DFT results

* AlTa2N3 (R3m): r2SCAN crystal density 11.18 g/cm³, cohesive energy Ec 6.85 eV/atom, density of states at the Fermi energy 0.031 per eV per atom
* PbAgLi2 (Fm-3m): r2SCAN crystal density 7.59 g/cm³, energy above the convex hull of competing phases 40 meV per atom, cohesive energy Ec 2.47 eV/atom, density of states at the Fermi energy 0.29 per eV per atom
* IrBaCsH6 (F-43m): r2SCAN crystal density 5.29 g/cm³, energy above the convex hull of competing phases 6 meV per atom, cohesive energy Ec 3.23 eV/atom
* BaBeAlI7 (P1): r2SCAN+rVV10 crystal density 4.23 g/cm³, cohesive energy Ec 3.09 eV/atom
* Ti2In5 (Cmmm): r2SCAN crystal density 7.31 g/cm³, energy above the convex hull of competing phases 98 meV per atom, cohesive energy Ec 3.21 eV/atom, density of states at the Fermi energy 0.56 per eV per atom
* Sn2Ti2K2O7 (P-3m1): r2SCAN crystal density 3.67 g/cm³, energy above the convex hull of competing phases -12 meV per atom, cohesive energy Ec 5.35 eV/atom
* RbCsBr6 (P2_1): r2SCAN crystal density 3.72 g/cm³, energy above the convex hull of competing phases 6 meV per atom, cohesive energy Ec 2.25 eV/atom
* NbTaO2Cl4 (P-1): r2SCAN+rVV10 crystal density 4.66 g/cm³, energy above the convex hull of competing phases 30 meV per atom, cohesive energy Ec 5.40 eV/atom
* Y3CH2Cl2 (P3m1): PBE crystal density 3.79 g/cm³, energy above the convex hull of competing phases 50 meV per atom, cohesive energy Ec 4.68 eV/atom, density of states at the Fermi energy 0.33 per eV per atom
* TcNb2H (I4/mcm): r2SCAN crystal density 8.64 g/cm³, cohesive energy Ec 5.44 eV/atom, density of states at the Fermi energy 0.657 per eV per atom
* BiYAg2S4 (R-3m): r2SCAN crystal density 6.11 g/cm³, energy above the convex hull of competing phases 20 meV per atom, cohesive energy Ec 3.92 eV/atom
* ZnBa2TeO6 (C2/m): r2SCAN crystal density 6.63 g/cm³, energy above the convex hull of competing phases -41 meV per atom, cohesive energy Ec 4.69 eV/atom
* WTcRuGa (F-43m): r2SCAN crystal density 13.10 g/cm³, cohesive energy Ec 6.09 eV/atom, density of states at the Fermi energy 0.147 per eV per atom
* BaTa2O6 (barium metatantalate) (Pbam): r2SCAN crystal density 7.93 g/cm³, energy above the convex hull of competing phases -47 meV per atom, cohesive energy Ec 7.17 eV/atom; vs lab value: BaTa2O6 (hexagonal, P6/mmm): density 7.65 g/cm³ (experimental density)
* GaAl4 (Cmcm): r2SCAN crystal density 3.63 g/cm³, cohesive energy Ec 3.42 eV/atom, density of states at the Fermi energy 0.353 per eV per atom
* BeLa2Si3 (P-6m2): r2SCAN crystal density 4.90 g/cm³, cohesive energy Ec 4.97 eV/atom, density of states at the Fermi energy 0.203 per eV per atom
* NaCoC2O6 (R-3): PBEsol crystal density 3.47 g/cm³
* CdCaI4 (P2/m): r2SCAN+rVV10 crystal density 4.81 g/cm³, energy above the convex hull of competing phases 12 meV per atom, cohesive energy Ec 2.83 eV/atom
* GeSi2O6 (C2): r2SCAN crystal density 3.21 g/cm³, energy above the convex hull of competing phases 29 meV per atom, cohesive energy Ec 5.95 eV/atom
* Mg2NbRhH4 (P4/mmm): PBEsol crystal density 5.25 g/cm³, density of states at the Fermi energy 0.32 per eV per atom
* MgSr2P2 (Ibam): r2SCAN+rVV10 crystal density 3.30 g/cm³, energy above the convex hull of competing phases 25 meV per atom, cohesive energy Ec 3.77 eV/atom
* MgBaH4 (Cmcm): r2SCAN+rVV10 crystal density 3.45 g/cm³, energy above the convex hull of competing phases 6 meV per atom, cohesive energy Ec 2.76 eV/atom
* SnLa3C (Pm-3m): r2SCAN+rVV10 crystal density 6.46 g/cm³, energy above the convex hull of competing phases -22 meV per atom, cohesive energy Ec 5.40 eV/atom, density of states at the Fermi energy 0.48 per eV per atom
* LiSm (Pm-3m): r2SCAN crystal density 4.77 g/cm³, density of states at the Fermi energy 1.03 per eV per atom